DFT results

| Formula | Case | Functional | Remark | Quadrupole coupling C_Q of ⁷¹Ga [MHz] | Field-gradient asymmetry η |
|---|---|---|---|---|---|
| amorphous InGaZnO4 | Ga atom (neighbours O at 1.88, 1.90 and 1.90 Å; H at 1.53 Å; nearest metal Ga at 3.20 Å; 1.53 Å from the defect) at an O vacancy holding one H (charge -1; as H on metal; the missing O was bonded to 1 In, 1 Ga and 1 Zn; nearest metals In at 1.9 Å, Ga at 2.1 Å, Zn at 2.1 Å, Ga at 2.8 Å and Ga at 3.2 Å) | LAK on r2SCAN geometries | such values missed their lab check; a learned potential made the glass; it may ionize in a larger cell; metals trap two of the electrons, and in HSE06 such forms are almost never as stable as charge +1 | -34.4 | 0.24 |